First-principles data

The (112̄0) surface of RuRh₃Co₂ in #156 (7.9 Å thick film) was studied in DFT-r2SCAN, where its work function equals 4.4 eV.
Within TASK, the (110) surface of Ag₄Al in #87 (9.0 Å thick film) (remark: doubtful) is found to have a work function of 3.5 eV.
A (101̄0)-oriented slab of RuB (film thickness ~12 Å) was studied in DFT-HSE06, where its work function equals 5.1 eV.
Within DFT (LDA), a (100)-oriented slab of MgHfBi (thickness ≈ 11 Å, indexed as {110} in the underlying tetragonal cell, Hg substituted for the outermost Mg) is found to have a work function of 4.0 eV.
A 2D sheet of Hf₂NbTe₆ was studied in v2-sregTM, where its work function equals 4.8 eV.
The (11-20) surface of YSc2Pd4Zn in R-3m (6.8 Å film) was studied in DFT-PBEsol, where its work function equals 3.7 eV.
The (100) surface of HfPd₂Cu in #139 (5.9 Å thick film) was studied in DFT-PBEsol, where its work function equals 4.4 eV.
The (110) surface of VPtGa in I4mm (7.8 Å film) was studied in DFT-r2SCAN, where its work function equals 4.5 eV.
The (112̄0) surface of Ti₄C₃O in #166 (7.6 Å thick film) was studied in DFT-r2SCAN, where its work function equals 3.4 eV.
Within DFT-r2SCAN, the (111) surface of Hf₃Si in #221 (12.2 Å thick film) is found to have a work function of 4.1 eV.
The (100) surface of HfSe in #109 (5.3 Å thick film) was studied in TASK, where its work function equals 3.9 eV.
Within DFT-r2SCAN, a (001)-oriented slab of ZrNb₂Mo₂ (thickness: approx. 9 Å, indexing: ordered cell) is found to have a work function of 4.5 eV.
Within mBEEF, the (010) surface of AgGa₂Al₃ in #12 (13.0 Å thick film) is found to have a work function of 4.3 eV.
The (112̄0) surface of Ti₄C₃Bi in #166 (7.9 Å thick film) was studied in mBEEF, where its work function equals 3.8 eV.
The (100) surface of CoMnS₃ in #11 (11.3 Å thick film) was studied in DFT-r2SCAN (remark: doubtful), where its work function equals 5.6 eV.
Within DFT-r2SCAN, the (001) surface of MnSi₂ in #139 (14.6 Å thick film) (remark: doubtful) is found to have a work function of 4.8 eV.